With r2SCAN+rVV10 on rescaled r2SCAN geometries, we obtain for helium trapped by the nickel vacancy in cubic Ni₃Al (Pm-3m, #221) (remark: not checked against measurements; run without spin, though r2SCAN would give the crystal moments) a log10 of the vacancy concentration per host atom required to trap 50% of the He at 100 °C of -30.8, a log10 of the vacancy concentration per host atom required to trap 50% of the He at 400 °C of -17.0 and a log10 of the vacancy concentration per host atom required to trap 50% of the He at 800 °C of -10.6. With r2SCAN meta-GGA, we obtain for helium trapped by the aluminum vacancy in tetragonal TiAl (P4/mmm, #123) (remark: not checked against measurements; run without spin, though r2SCAN would give the crystal moments) a log10 of the vacancy concentration per host atom required to trap 50% of the He at 100 °C of -30.9, a log10 of the vacancy concentration per host atom required to trap 50% of the He at 400 °C of -17.7 and a log10 of the vacancy concentration per host atom required to trap 50% of the He at 800 °C of -11.5.